DFT results

Rh(CH2CHCH2)3 on the (111) surface of rhodium precovered with 1.9 CH2CHCH2 species per nm², lateral cell area: 1.57 nm² by optB88-vdW//rev-vdW-DF2 (remark: the same calculation in rev-vdW-DF2 missed its lab check on clean surfaces; it may split as it lands) => adsorption energy penalty vs. the clean surface (positive = weaker binding) 0.23 eV
(CH3)3CNH2(ads) on Ru(0001) at a preadsorbed p-cymene coverage of 0.6 nm⁻², 1.59 nm² cell, cymene: p-cymene by rev-vdW-DF2 (remark: this method missed its lab check on clean surfaces; the clean surface's cell may differ in width) => adsorption energy penalty vs. the clean surface (positive = weaker binding) 0.16 eV
Ni(iPr-amd)2 adsorbed on Ni/Si-terminated NiSi(111) precovered with 3.9 Cl per nm², 1.54 nm² cell, iPr-amd: N,N'-diisopropylacetamidinate by r²SCAN+rVV10//rev-vdW-DF2 (remark: the same calculation in rev-vdW-DF2 missed its lab check on clean surfaces; the surface itself rearranges; the layer rearranges into a higher form than its reference, and a lower one may exist; an adsorbed state may be short-lived; the search may have missed a lower arrangement of the layer; it binds differently on the clean surface) => adsorption energy penalty vs. the clean surface (positive = weaker binding) 1.32 eV
Ni(CH2CHCH2)2 adsorbed on Ni-terminated δ-Ni2Si(100) (axes b < a < c) precovered with 2.9 N(CH3)2 per nm², 1.05 nm² cell by rev-vdW-DF2 (remark: this method missed its lab check on clean surfaces; the layer rearranges into a higher form than its reference, and a lower one may exist; an adsorbed state may be short-lived; it binds differently on the clean surface) => adsorption energy penalty vs. the clean surface (positive = weaker binding) 1.57 eV
Mo(CH2CHCH2)4 adsorbed on Mo(110) precovered with 2.9 CH2CHCH2 per nm², 1.75 nm² cell by rev-vdW-DF2 (remark: this method missed its lab check on clean surfaces; the layer rearranges into a higher form than its reference, and a lower one may exist; the search may have missed a lower arrangement of the layer; it binds differently on the clean surface) => adsorption energy penalty vs. the clean surface (positive = weaker binding) 1.43 eV
Al(N(CH3)2)3 adsorbed on Al-terminated θ-CuAl2(001) precovered with 2.2 hfac per nm², 1.83 nm² cell, hfac: hexafluoroacetylacetonate by RPBE//rev-vdW-DF2 (remark: the same calculation in rev-vdW-DF2 missed its lab check on clean surfaces; the surface itself rearranges; the layer rearranges into a higher form than its reference, and a lower one may exist; the layer has a lower arrangement that the search missed; the search may have missed a lower arrangement of the layer; it binds differently on the clean surface) => adsorption energy penalty vs. the clean surface (positive = weaker binding) 2.70 eV
WOCl4 adsorbate on a tetragonal WSi2(112) slab with Si termination and a pre-existing O adlayer of 12.1 atoms nm⁻², lateral cell area: 1.24 nm² by rev-vdW-DF2 (remark: this method missed its lab check on clean surfaces; the surface itself rearranges; it may split as it lands; an adsorbed state may be short-lived; may include a further rebuilding of the surface; the clean surface was searched harder than the layer; it binds differently on the clean surface) => adsorption energy penalty vs. the clean surface (positive = weaker binding) 1.01 eV
Ti(CH3)Cl3/C54-TiSi2(111) (Si-terminated, Si precoverage 8.8 nm⁻²), lateral cell area: 1.36 nm² by rev-vdW-DF2 (remark: this method missed its lab check on clean surfaces; an adsorbed state may be short-lived) => adsorption energy penalty vs. the clean surface (positive = weaker binding) 0.62 eV
Co(tmeda)Cl2 adsorbed on Co/Si-terminated CoSi(100) precovered with 6.4 Cl per nm², 1.56 nm² cell, tmeda: tetramethylethylenediamine by RPBE//rev-vdW-DF2 (remark: the same calculation in rev-vdW-DF2 missed its lab check on clean surfaces; it binds differently on the clean surface) => adsorption energy penalty vs. the clean surface (positive = weaker binding) 2.34 eV
CH3 on the (111) face of iridium precovered by N,N′-dimethylacetamidinate at 2.5 per nm², 1.61 nm² cell, Me-amd: N,N'-dimethylacetamidinate by r²SCAN+rVV10//rev-vdW-DF2 (remark: the same calculation in rev-vdW-DF2 missed its lab check on clean surfaces; the clean surface's cell may differ in width) => adsorption energy penalty vs. the clean surface (positive = weaker binding) 0.05 eV
Al(C2H5)3 adsorbed on Al-terminated Al3Ta(110) precovered with 2.9 N(CH3)2 per nm², 1.4 nm² cell by r²SCAN+rVV10//rev-vdW-DF2 (remark: the same calculation in rev-vdW-DF2 missed its lab check on clean surfaces; it may split as it lands; an adsorbed state may be short-lived; it binds differently on the clean surface) => adsorption energy penalty vs. the clean surface (positive = weaker binding) 0.95 eV
Al(CH3)2 adsorbed on Al-terminated RuAl(100) precovered with 1.9 chd per nm², 1.61 nm² cell, chd: 1,3-cyclohexadiene by optB88-vdW//rev-vdW-DF2 (remark: the same calculation in rev-vdW-DF2 missed its lab check on clean surfaces; the program warned about an electronic state; the clean surface's cell may differ in width) => adsorption energy penalty vs. the clean surface (positive = weaker binding) -0.26 eV
Al(CH3)2Cl adsorbed on Al-terminated Al3Ti(110) precovered with 3.6 CH3CH(CH3)O per nm², 1.4 nm² cell by r²SCAN+rVV10//rev-vdW-DF2 (remark: the same calculation in rev-vdW-DF2 missed its lab check on clean surfaces; the layer rearranges into a higher form than its reference, and a lower one may exist; an adsorbed state may be short-lived; an adsorbate has partly split; it binds differently on the clean surface) => adsorption energy penalty vs. the clean surface (positive = weaker binding) 0.02 eV
SiH3SiHSiH3 adsorbed on Si-terminated IrSi(011) (axes b < a < c) precovered with 2.5 CH2CHCH2 per nm², lateral cell area: 1.57 nm² by RPBE//rev-vdW-DF2 (remark: the same calculation in rev-vdW-DF2 missed its lab check on clean surfaces; the layer rearranges into a higher form than its reference, and a lower one may exist; an adsorbate has partly split; an adsorbed state may be short-lived) => adsorption energy penalty vs. the clean surface (positive = weaker binding) 1.28 eV
Al(CH3CH(CH2)CH3)3 adsorbed on Al/Sc-terminated Al3Sc(111) precovered with 2.5 (Cp) per nm², 2.03 nm² cell by rev-vdW-DF2 (remark: this method missed its lab check on clean surfaces; it binds differently on the clean surface) => adsorption energy penalty vs. the clean surface (positive = weaker binding) 0.43 eV
atomic H adsorbed on Al/Ni-terminated NiAl(110) precovered with 2.4 dmap per nm², 1.64 nm² cell, dmap: 1-dimethylamino-2-propoxide by RPBE//rev-vdW-DF2 (remark: the same calculation in rev-vdW-DF2 missed its lab check on clean surfaces; the layer rearranges into a lower form than its reference; the clean surface's cell may differ in width) => adsorption energy penalty vs. the clean surface (positive = weaker binding) 0.00 eV
NbF5 adsorbed on Si-terminated NbSi2(10-12) precovered with 6.5 CH3 per nm², 1.53 nm² cell by rev-vdW-DF2 (remark: this method missed its lab check on clean surfaces; the surface itself rearranges; an adsorbed state may be short-lived; a ligand has nearly left the adsorbed molecule; may include a further rebuilding of the surface; it binds differently on the clean surface) => adsorption energy penalty vs. the clean surface (positive = weaker binding) 0.26 eV
SiH2Cl2 adsorbed on Si-terminated Mo3Si(110) precovered with 8.9 Cl per nm², lateral cell area: 1.35 nm² by r²SCAN+rVV10//rev-vdW-DF2 (remark: the same calculation in rev-vdW-DF2 missed its lab check on clean surfaces; it may split as it lands; an adsorbed state may be short-lived; it binds differently on the clean surface) => adsorption energy penalty vs. the clean surface (positive = weaker binding) 1.28 eV
Si3H8 adsorbed on CsCl-type RuSi(110), Ru/Si termination, Si precoverage 14.4 nm⁻², lateral cell area: 0.97 nm² by rev-vdW-DF2 (remark: this method missed its lab check on clean surfaces; an adsorbate has partly split; it may split as it lands; the clean surface was searched harder than the layer; it binds differently on the clean surface) => adsorption energy penalty vs. the clean surface (positive = weaker binding) 3.33 eV
PtCl2(CO)2 adsorbed on Si-terminated PtSi(011) (axes b < a < c) precovered with 5.7 Cl per nm², lateral cell area: 1.58 nm² by optB88-vdW//rev-vdW-DF2 (remark: the same calculation in rev-vdW-DF2 missed its lab check on clean surfaces; a pose with a barely broken bond is lower; an adsorbed state may be short-lived; it may split as it lands; the clean surface was searched harder than the layer; it binds differently on the clean surface) => adsorption energy penalty vs. the clean surface (positive = weaker binding) 1.23 eV